- PtPd12Fe6 in R-3, #148: DFT (r2SCAN) magnetic moment on the iron atom 3.38 Bohr magnetons, magnetic moment on the platinum atom 0.26 Bohr magnetons